DFT results

| compound | symmetry | case | theory | remark | result |
|---|---|---|---|---|---|
| ScNaAs2O7 | #5 | neutral vacant As site, 33-site supercell, all Δμ = 0 relative to the elemental phases | hybrid DFT (HSE06) | - | formation enthalpy 9.20 eV |
| V8Ru intermetallic | #139 | (110) slab, d_slab = 18.8 Å | hybrid DFT (HSE06) | - | vacuum work function 5.01 eV |
| Y4Cd4AlGa3 intermetallic | #44 | - | BEEF-vdW | doubtful: it includes the strain energy of another functional's geometry | energy of mixing ΔE_mix (reference states: YCdAl and YCdGa, both in space group P63/mmc) -0.471 meV atom⁻¹ |
| Mo3WS4Te4 | #8 | - | HSE06+D3(BJ) | - | theoretical largest spacing between adjacent energy levels near the Fermi level 0.965 eV; theoretical ε(lowest unoccupied) − ε(highest occupied) 0.965 eV |
| sodium magnesium antimonide (NaMgSb) | #129 | - | DFT (LDA) | - | theoretical largest spacing between adjacent energy levels near the Fermi level 1.003 eV; theoretical ε(lowest unoccupied) − ε(highest occupied) 1.003 eV |
| indium aluminum antimonide (In3AlSb4) | #12 | (100) slab, d_slab = 14.0 Å | DFT-PBEsol | doubtful | DOS near EF (about ±0.2 eV) 0.413 states/eV per atom |
| Li12TaBi3O16 | R3m | - | hybrid DFT (HSE06) | - | atomic volume 9.9 Å³/atom |
| chromium tungsten boride (CrW5B8) | #5 | - | BEEF-vdW | doubtful: it includes the strain energy of another functional's geometry | energy of mixing ΔE_mix (reference states: Cr3B4 and W3B4, both in space group Immm) -0.951 meV atom⁻¹ |
| NbAsO5 (niobium oxide arsenate) | #85 | (100) slab, d_slab = 9.9 Å | optB86b-vdW | doubtful: it includes the strain energy of another functional's geometry | surface energy σ 1.25 J/m^2 |
| gallium aluminum arsenide (GaAlAs2) | #1 | As-site Ge (site 1 of 6), substituted fraction x = 1/12 | MACE-MPA-0 (machine-learned potential) | - | substitution energy E_sub 1.29 eV |
| Ni2AgSn | - | (100) film, about 9 Å thick ({0001} on the underlying hexagonal axes) | HSE12 | - | theoretical E_gap 0.00 eV |
| bcc sodium(111) surface | - | d_slab = 9.6 Å | hybrid DFT (HSE06) | - | DOS near EF (about ±0.2 eV) 0.483 states/eV per atom |